Computed values

We ran HSE06 on BiCa₂InO₆ (P2₁/c) and found that its calculated band gap is 2.58 eV.